DFT results

| Formula | Case | Method | Remark | Result |
|---|---|---|---|---|
| Al + Ti system (two neutral atoms in free space) | lowest-lying state found, rV(r)/(Z_1Z_2) in atomic units | scalar-relativistic r²SCAN | not checked against measurements; r2SCAN's free Ti atom has a configuration that isn't the lowest in CCSD(T) | screening function Φ(R = 0.8 Å) 0.0320; screening function Φ(R = 0.9 Å) 0.0238; screening function Φ(R = 1 Å) 0.0171; screening function Φ(R = 1.1 Å) 0.0121; screening function Φ(R = 1.2 Å) 0.00843; screening function Φ(R = 1.3 Å) 0.00594 |
| single gas-phase pair of neutral Kr atoms | lowest-lying state found, rV(r)/(Z_1Z_2) in atomic units | scalar-relativistic r²SCAN | this method missed its lab check on noble gases' repulsion below 80 eV | screening function Φ(R = 2.2 Å) 0.000549; screening function Φ(R = 2.4 Å) 0.000320; screening function Φ(R = 2.6 Å) 0.000180; screening function Φ(R = 2.8 Å) 9.79e-05; screening function Φ(R = 3 Å) 5.06e-05; screening function Φ(R = 3.25 Å) 2e-05 |
| Ti + Nb system (two neutral atoms in free space) | lowest-lying state found, rV(r)/(Z_1Z_2) in atomic units | scalar-relativistic r²SCAN | not checked against measurements; r2SCAN's free Ti atom has a configuration that isn't the lowest in CCSD(T) | screening function Φ(R = 0.9 Å) 0.0124; screening function Φ(R = 1 Å) 0.00835; screening function Φ(R = 1.1 Å) 0.00552; screening function Φ(R = 1.2 Å) 0.00356; screening function Φ(R = 1.3 Å) 0.00218; screening function Φ(R = 1.4 Å) 0.00121 |
| an isolated pair of neutral Mg and Co atoms | lowest electronic state found, the interaction energy over the bare nuclei's repulsion | scalar-relativistic r²SCAN | not checked against measurements; r2SCAN's free Co atom has a configuration that isn't the lowest in CCSD(T) | screening function Φ(R = 1.4 Å) 0.00275; screening function Φ(R = 1.5 Å) 0.00195; screening function Φ(R = 1.6 Å) 0.00138; screening function Φ(R = 1.8 Å) 0.000493; screening function Φ(R = 2 Å) -5.82e-05; screening function Φ(R = 2.2 Å) -0.000373 |
| Tc + Te system (two neutral atoms in free space) | lowest-lying state found, rV(r)/(Z_1Z_2) in atomic units | scalar-relativistic r²SCAN | not checked against measurements; r2SCAN's free Tc atom has a configuration that isn't the lowest in CCSD(T) | screening function Φ(R = 1.8 Å) 0.000335; screening function Φ(R = 2 Å) -1.6e-05; screening function Φ(R = 2.2 Å) -0.000190 |
| an isolated pair of neutral C and Cl atoms | lowest electronic state found, the interaction energy over the bare nuclei's repulsion | scalar-relativistic r²SCAN | not checked against measurements | screening function Φ(R = 1.4 Å) -0.00297 |
| H + Sc system (two neutral atoms in free space) | lowest-lying state found, rV(r)/(Z_1Z_2) in atomic units | scalar-relativistic r²SCAN | not checked against measurements | screening function Φ(R = 1.2 Å) 0.00300; screening function Φ(R = 1.3 Å) -0.00205; screening function Φ(R = 1.4 Å) -0.00616 |
| He + Ag system (two neutral atoms in free space) | lowest-lying state found, rV(r)/(Z_1Z_2) in atomic units | scalar-relativistic r²SCAN | not checked against measurements | screening function Φ(R = 2.2 Å) 0.000409; screening function Φ(R = 2.4 Å) 0.000268; screening function Φ(R = 2.6 Å) 0.000176; screening function Φ(R = 2.8 Å) 0.000116 |
| N + Kr system (two neutral atoms in free space) | lowest-lying state found, rV(r)/(Z_1Z_2) in atomic units | scalar-relativistic r²SCAN | not checked against measurements | screening function Φ(R = 2.6 Å) 0.000180; screening function Φ(R = 2.8 Å) 8.73e-05; screening function Φ(R = 3 Å) 3.75e-05; screening function Φ(R = 3.25 Å) 8.39e-06 |
| Rb + Ir system (two neutral atoms in free space) | lowest-lying state found, rV(r)/(Z_1Z_2) in atomic units | scalar-relativistic r²SCAN | not checked against measurements | screening function Φ(R = 0.35 Å) 0.0825; screening function Φ(R = 0.4 Å) 0.0649; screening function Φ(R = 0.45 Å) 0.0514; screening function Φ(R = 0.5 Å) 0.0406; screening function Φ(R = 0.6 Å) 0.0258; screening function Φ(R = 0.7 Å) 0.0172 |
| an isolated pair of neutral Ar and I atoms | lowest electronic state found, the interaction energy over the bare nuclei's repulsion | scalar-relativistic r²SCAN | not checked against measurements | screening function Φ(R = 1.2 Å) 0.00759; screening function Φ(R = 1.3 Å) 0.00567; screening function Φ(R = 1.4 Å) 0.00422; screening function Φ(R = 1.5 Å) 0.00317; screening function Φ(R = 1.6 Å) 0.00241; screening function Φ(R = 1.8 Å) 0.00141 |
| Mo + Sn system (two neutral atoms in free space) | lowest-lying state found, rV(r)/(Z_1Z_2) in atomic units | scalar-relativistic r²SCAN | not checked against measurements | screening function Φ(R = 1.4 Å) 0.00220; screening function Φ(R = 1.5 Å) 0.00157; screening function Φ(R = 1.6 Å) 0.00108; screening function Φ(R = 1.8 Å) 0.000452; screening function Φ(R = 2 Å) 0.000129; screening function Φ(R = 2.2 Å) -2.71e-05 |
| Ga + Rb system (two neutral atoms in free space) | lowest-lying state found, rV(r)/(Z_1Z_2) in atomic units | scalar-relativistic r²SCAN | not checked against measurements | screening function Φ(R = 1.2 Å) 0.00441; screening function Φ(R = 1.3 Å) 0.00326; screening function Φ(R = 1.4 Å) 0.00242; screening function Φ(R = 1.5 Å) 0.00180; screening function Φ(R = 1.6 Å) 0.00134; screening function Φ(R = 1.8 Å) 0.000754 |
| Be + Rb system (two neutral atoms in free space) | lowest-lying state found, rV(r)/(Z_1Z_2) in atomic units | scalar-relativistic r²SCAN | not checked against measurements | screening function Φ(R = 1.4 Å) 0.00681; screening function Φ(R = 1.5 Å) 0.00538; screening function Φ(R = 1.6 Å) 0.00437; screening function Φ(R = 1.8 Å) 0.00317; screening function Φ(R = 2 Å) 0.00225; screening function Φ(R = 2.2 Å) 0.00147 |
| Se + Ir system (two neutral atoms in free space) | lowest-lying state found, rV(r)/(Z_1Z_2) in atomic units | scalar-relativistic r²SCAN | not checked against measurements | screening function Φ(R = 0.8 Å) 0.0114; screening function Φ(R = 0.9 Å) 0.00791; screening function Φ(R = 1 Å) 0.00545 |
| an isolated pair of neutral Cr and Os atoms | lowest electronic state found, the interaction energy over the bare nuclei's repulsion | scalar-relativistic r²SCAN | not checked against measurements; lacks spin-orbit coupling, which matters here | screening function Φ(R = 1.6 Å) 8.27e-05; screening function Φ(R = 1.8 Å) -9.68e-05; screening function Φ(R = 2 Å) -0.000159 |
| S + K system (two neutral atoms in free space) | lowest-lying state found, rV(r)/(Z_1Z_2) in atomic units | scalar-relativistic r²SCAN | not checked against measurements | screening function Φ(R = 0.45 Å) 0.0997; screening function Φ(R = 0.5 Å) 0.0833; screening function Φ(R = 0.6 Å) 0.0610; screening function Φ(R = 0.7 Å) 0.0469; screening function Φ(R = 0.8 Å) 0.0362; screening function Φ(R = 0.9 Å) 0.0267 |
| Ne + Rh system (two neutral atoms in free space) | lowest-lying state found, rV(r)/(Z_1Z_2) in atomic units | scalar-relativistic r²SCAN | not checked against measurements | screening function Φ(R = 0.5 Å) 0.0688; screening function Φ(R = 0.6 Å) 0.0451; screening function Φ(R = 0.7 Å) 0.0306; screening function Φ(R = 0.8 Å) 0.0214; screening function Φ(R = 0.9 Å) 0.0153; screening function Φ(R = 1 Å) 0.0109 |
| B + Y system (two neutral atoms in free space) | lowest-lying state found, rV(r)/(Z_1Z_2) in atomic units | scalar-relativistic r²SCAN | not checked against measurements | screening function Φ(R = 0.9 Å) 0.0198; screening function Φ(R = 1 Å) 0.0133; screening function Φ(R = 1.1 Å) 0.00886; screening function Φ(R = 1.2 Å) 0.00586; screening function Φ(R = 1.3 Å) 0.00382; screening function Φ(R = 1.4 Å) 0.00236 |
| Tc + Lu system (two neutral atoms in free space) | lowest-lying state found, rV(r)/(Z_1Z_2) in atomic units | scalar-relativistic r²SCAN | not checked against measurements | screening function Φ(R = 0.8 Å) 0.0107; screening function Φ(R = 0.9 Å) 0.00705; screening function Φ(R = 1 Å) 0.00463 |
| an isolated pair of neutral Mn and Xe atoms | lowest electronic state found, the interaction energy over the bare nuclei's repulsion | scalar-relativistic r²SCAN | not checked against measurements | screening function Φ(R = 0.3 Å) 0.130; screening function Φ(R = 0.35 Å) 0.103; screening function Φ(R = 0.4 Å) 0.0824; screening function Φ(R = 0.45 Å) 0.0668; screening function Φ(R = 0.5 Å) 0.0535; screening function Φ(R = 0.6 Å) 0.0346 |
| N + V system (two neutral atoms in free space) | lowest-lying state found, rV(r)/(Z_1Z_2) in atomic units | scalar-relativistic r²SCAN | not checked against measurements; r2SCAN's free V atom has a configuration that isn't the lowest in CCSD(T) | screening function Φ(R = 1.3 Å) -0.00146; screening function Φ(R = 1.4 Å) -0.00254 |
| Be + V system (two neutral atoms in free space) | lowest-lying state found, rV(r)/(Z_1Z_2) in atomic units | scalar-relativistic r²SCAN | not checked against measurements | screening function Φ(R = 0.07 Å) 0.613; screening function Φ(R = 0.1 Å) 0.517; screening function Φ(R = 0.125 Å) 0.455; screening function Φ(R = 0.15 Å) 0.404; screening function Φ(R = 0.2 Å) 0.321; screening function Φ(R = 0.25 Å) 0.254 |
| an isolated pair of neutral He and Ne atoms | lowest electronic state found, the interaction energy over the bare nuclei's repulsion | scalar-relativistic r²SCAN | this method missed its lab check on noble gases' repulsion below 80 eV | screening function Φ(R = 0.6 Å) 0.0915; screening function Φ(R = 0.7 Å) 0.0768; screening function Φ(R = 0.8 Å) 0.0622; screening function Φ(R = 0.9 Å) 0.0481; screening function Φ(R = 1 Å) 0.0359; screening function Φ(R = 1.1 Å) 0.0262 |
| Li + Ag system (two neutral atoms in free space) | lowest-lying state found, rV(r)/(Z_1Z_2) in atomic units | scalar-relativistic r²SCAN | not checked against measurements | screening function Φ(R = 0.35 Å) 0.144; screening function Φ(R = 0.4 Å) 0.115; screening function Φ(R = 0.45 Å) 0.0932; screening function Φ(R = 0.5 Å) 0.0763; screening function Φ(R = 0.6 Å) 0.0532; screening function Φ(R = 0.7 Å) 0.0380 |
| K + Ag system (two neutral atoms in free space) | lowest-lying state found, rV(r)/(Z_1Z_2) in atomic units | scalar-relativistic r²SCAN | not checked against measurements | screening function Φ(R = 0.6 Å) 0.0432; screening function Φ(R = 0.7 Å) 0.0296; screening function Φ(R = 0.8 Å) 0.0199; screening function Φ(R = 0.9 Å) 0.0137; screening function Φ(R = 1 Å) 0.00969; screening function Φ(R = 1.1 Å) 0.00697 |
| Cr + Hf system (two neutral atoms in free space) | lowest-lying state found, rV(r)/(Z_1Z_2) in atomic units | scalar-relativistic r²SCAN | not checked against measurements | screening function Φ(R = 0.7 Å) 0.0180; screening function Φ(R = 0.8 Å) 0.0115; screening function Φ(R = 0.9 Å) 0.00738 |
| Te + Pt system (two neutral atoms in free space) | lowest-lying state found, rV(r)/(Z_1Z_2) in atomic units | scalar-relativistic r²SCAN | not checked against measurements; lacks spin-orbit coupling, which matters here | screening function Φ(R = 1.2 Å) 0.00276; screening function Φ(R = 1.3 Å) 0.00190; screening function Φ(R = 1.4 Å) 0.00127; screening function Φ(R = 1.5 Å) 0.000822; screening function Φ(R = 1.6 Å) 0.000506; screening function Φ(R = 1.8 Å) 0.000123 |
| Ne + Si system (two neutral atoms in free space) | lowest-lying state found, rV(r)/(Z_1Z_2) in atomic units | scalar-relativistic r²SCAN | not checked against measurements | screening function Φ(R = 0.35 Å) 0.164; screening function Φ(R = 0.4 Å) 0.134; screening function Φ(R = 0.45 Å) 0.112; screening function Φ(R = 0.5 Å) 0.0956; screening function Φ(R = 0.6 Å) 0.0741; screening function Φ(R = 0.7 Å) 0.0517 |
| H + Hg system (two neutral atoms in free space) | lowest-lying state found, rV(r)/(Z_1Z_2) in atomic units | scalar-relativistic r²SCAN | not checked against measurements | screening function Φ(R = 1.3 Å) 0.00127; screening function Φ(R = 1.4 Å) 0.000256; screening function Φ(R = 1.5 Å) -0.000394; screening function Φ(R = 1.6 Å) -0.000778 |
| Lu + Au system (two neutral atoms in free space) | lowest-lying state found, rV(r)/(Z_1Z_2) in atomic units | scalar-relativistic r²SCAN | not checked against measurements | screening function Φ(R = 0.45 Å) 0.0414; screening function Φ(R = 0.5 Å) 0.0324; screening function Φ(R = 0.6 Å) 0.0197; screening function Φ(R = 0.7 Å) 0.0125; screening function Φ(R = 0.8 Å) 0.00813; screening function Φ(R = 0.9 Å) 0.00536 |
| an isolated pair of neutral O and Zr atoms | lowest electronic state found, the interaction energy over the bare nuclei's repulsion | scalar-relativistic r²SCAN | not checked against measurements; r2SCAN's free Zr atom has a configuration that isn't the lowest in CCSD(T) | screening function Φ(R = 1.4 Å) -0.00120; screening function Φ(R = 1.5 Å) -0.00207 |